amorphous phase of In-Ga-Zn-O with 5:1:6 cation stoichiometry, Zn atom (bonded to 3 O; to 4 O without the defect; 3.39 Å from the defect) at an O vacancy holding one H (charge -1; as H on metal; the missing O was bonded to 1 In, 1 Ga and 2 Zn; nearest metals Zn at 1.9 Å, Ga at 1.9 Å, In at 2.2 Å, Zn at 2.3 Å and Zn at 3.4 Å) | HSE06 on r2SCAN geometries (remark: such values missed their lab check; a learned potential made the glass; it may ionize in a larger cell; metals trap two of the electrons, and in HSE06 such forms are almost never as stable as charge +1) | quadrupole coupling C_Q of ⁶⁷Zn: 11.0 MHz
a-InGaZnO4 (cooling rate 3 K/ps), Zn atom (bonded to 4 O; 3.17 Å from the defect) at an O vacancy holding one H (charge +1; as H on metal; the missing O was bonded to 1 In, 1 Ga and 2 Zn; nearest metals Zn at 1.7 Å, Zn at 1.8 Å, Ga at 2.1 Å, In at 3.0 Å and Zn at 3.2 Å) | LAK on r2SCAN geometries (remark: such values missed their lab check; a learned potential made the glass; includes a lasting rearrangement of the glass) | quadrupole coupling C_Q of ⁶⁷Zn: 20.1 MHz